Ge(111) slab with a single H atom adsorbed on every top-layer atom, gain peak (mostly the rock of CH3 bonded to N; the higher in wavenumber of 2 such) in the infrared difference spectrum (after less before, reacting groups only, field normal to the surface, 20 cm-1 line width) of the step Ge-H* + Hf(NMe2)4 → Ge-Hf(NMe2)3* + HNMe2, 1.2 nm² cell | r²SCAN+rVV10 (remark: not checked against measurements; the product may have lower forms) | ΔIIR gained per cell (equal-height single line) 11 km/mol
α-cristobalite SiO2(101) with 4.9 single silanols per nm², gain peak (mostly the Si-O stretch of O bonded to Hf and Si) in the infrared difference spectrum (after less before, reacting groups only, field normal to the surface, 20 cm-1 line width) of the step O-H* + Hf(OEt)4 → O-Hf(OEt)3* + EtOH, 1.6 nm² cell | r²SCAN+rVV10 (remark: not checked against measurements; the product may have lower forms) | ΔIIR gained per cell (equal-height single line) 270 km/mol